First-principles data

| Formula | System | Theory | Remark | Energy relative to the wurtzite film [meV per formula unit] |
|---|---|---|---|---|
| layered hexagonal (held flat) GaN with Gd on 33.3% of the cation sites | clamped to the wurtzite phase's (0001) plane at +1% biaxial strain, one quasi-random Ga32Gd16N48 cell | LDA | not checked against measurements | 310.3 |
| layered hexagonal GaN co-doped with 16.7 cat% Zn and 16.7 cat% Ti, held flat | on a wurtzite-phase (0001) template at +2% epitaxial strain, single quasirandom Ga32Zn8Ti8N48 supercell | r²SCAN+rVV10 | not checked against measurements | 311.2 |
| layered hexagonal AlN co-doped with 8.33 cat% Mg and 8.33 cat% Si, held flat | on a wurtzite-phase (0001) template at -1% epitaxial strain, single quasirandom Al40Mg4Si4N48 supercell | LDA | not checked against measurements | 468.1 |
| layered hexagonal GaN co-doped with 8.33 cat% Mg and 8.33 cat% Si, held flat | on a wurtzite-phase (0001) template at +2% epitaxial strain, single quasirandom Ga40Mg4Si4N48 supercell | r2SCAN | not checked against measurements | 446.7 |